hexagonal dinickel germanide (Ni2Ge) [No. 194] by r2SCAN -> energy of formation -0.25 eV/atom; vs measured: Ni2Ge (Pnma): formation enthalpy -111 kJ/mol
orthorhombic ordered Sn0.5Ge0.5 [No. 22] by r2SCAN -> energy of formation 0.29 eV/atom
rhombohedral Na4PbCTe [No. 160] by PBEsol+D3(BJ) (remark: doubtful: it includes the strain energy of another functional's geometry) -> energy of formation 0.23 eV/atom
In3Cu5O4 [Pm] by PBE -> energy of formation -0.41 eV/atom
trigonal Cu2AlGaO4 [No. 149] by PBEsol -> energy of formation -1.75 eV/atom
hexagonal Na6SbBi [No. 187] by PBE -> energy of formation -0.41 eV/atom
monoclinic Y2Sc3GaN6 [No. 8] by MACE-MPA-0+D3(BJ) (machine-learned potential) -> energy of formation -1.63 eV/atom
rhombohedral MgY4ScIr2 [No. 166] by LDA (remark: doubtful: it includes the strain energy of another functional's geometry) -> energy of formation -0.32 eV/atom
tetragonal ScZn2 [No. 139] by PET-OMAD-S (machine-learned potential) -> energy of formation -0.28 eV/atom
orthorhombic KAlZr2O6 [No. 38], starting from the Amm2 structure by PBEsol -> energy of formation -2.88 eV/atom
In2MnPbTe4 [I-42m] by PET-OMat-S (machine-learned potential) -> energy of formation -0.17 eV/atom
Cu2CdHfO4 [I4mm] by r2SCAN -> energy of formation -1.38 eV/atom
tetragonal Sr3HfZr2O9 [No. 123] by PBE -> energy of formation -3.31 eV/atom
orthorhombic Rb2Pt3S4 [No. 69] by WC -> energy of formation -0.80 eV/atom
rhombohedral CsNaO8I2 [No. 166] by PBE (remark: doubtful: it includes the strain energy of another functional's geometry) -> energy of formation -0.65 eV/atom
rhombohedral PbSiPAs [No. 160] by LDA -> energy of formation 0.06 eV/atom
MgCdZn2O4 [P3m1], P3m1 order with 30% unlike pairs by PBE (remark: doubtful: it includes the strain energy of another functional's geometry) -> energy of formation -1.58 eV/atom
Pb4SSe2Te [Pm] by LDA (remark: doubtful: it includes the strain energy of another functional's geometry) -> energy of formation -0.45 eV/atom
Pd3Ga2AlI2 [I-4m2] by PBE+D3(BJ) -> energy of formation -0.51 eV/atom
rhombohedral CdCoTe2 [No. 160] by r2SCAN (remark: not the ground state; doubtful: it includes the strain energy of another functional's geometry) -> energy of formation -0.14 eV/atom
orthorhombic Ag6AlAs [No. 25] by LDA -> energy of formation -0.02 eV/atom
orthorhombic La2PdCoSi4 [No. 38] by MACE-MPA-0 (machine-learned potential) -> energy of formation -0.71 eV/atom
cubic gallium monosulfide (GaS) [No. 216] by PET-MAD-S 1.6 (machine-learned potential) (remark: doubtful: it includes the strain energy of another functional's geometry) -> energy of formation -0.10 eV/atom; vs measured: GaS (P63/mmc): formation enthalpy -46.4 kcal/mol, or -1.01 eV/atom (298 K, combustion calorimetry)
monoclinic AlScInN3 [No. 15], C2-type order, 71% pairs of dissimilar atoms by PET-OMat-S (machine-learned potential) -> energy of formation -0.86 eV/atom